Calculated properties

Calculations on an ordered monolayer of the thiol C18H38S (R-SH → RS* + ½ H2, R = octadecyl) on adsorbate-free Co(0001) surface with r²SCAN+rVV10 on rev-vdW-DF2 geometries (remark: this kind of calculation missed its lab check) yield a packing density with the lowest energy per molecule (out of 3.81, 4.76 and 5.44) of 3.81 molecules/nm².

Calculations on a Pd-for-Ga substitution in cubic GaAs (charge state -1) with HSE06 (partly with r²SCAN force constants) + T-matrix (remark: not checked against measurements; the defect's scattering is probably a little low; a charged defect's resonance can depend on the cell's size; rough, as its electronic state depends on the k-points; rough, as an atom is too loosely held to be harmonic; the force constants are rough) yield a lowest resonant phonon-scattering frequency (sharp or broad, from the scattering phase shifts) of 0.74 THz.